Calculated properties

Crystal & Space group & System & Functional & Result \\
\hline
NbTa & P4/mmm & on the lattice of HfTa & PBE & lowest optical phonon at the zone centre (negative if imaginary) 97.68 cm⁻¹ \\
Bi2CoNiO6 & P4mm & +2% uniaxial strain along [001] & rev-vdW-DF2 & volume 11.7 Å³ per atom \\
rhombohedral Bi2MnFeO6 & R3, rhombohedral & under biaxial strain of +2% in the (0001) plane & PBEsol & lattice constant a 5.601 Å; lattice constant c 13.08 Å; density 8.759 g/cm³; mean distance to the nearest neighbour 2.034 Å; shortest distance from O to its first shell of neighbours 1.936 Å; longest distance from O to its first shell of neighbours 2.096 Å \\
tetragonal La2VAlO6 & P4/mmm, tetragonal & - & SevenNet-0 (machine-learned potential) & elastic constant C44 41.43 GPa \\